| Compound | Symmetry | Case | Theory | Result |
|---|---|---|---|---|
| Ga2AlTe3 | C2/m | +2.4% uniaxial strain along [010] | r2SCAN+D3(BJ) | lowest optical phonon at the zone centre (negative if imaginary) 41.77 cm⁻¹ |
| ordered In0.25Ga0.75P0.25Sb0.75 | Pmm2 | - | PET-OMat-S (machine-learned potential) | volume 29.1 Å³ per atom |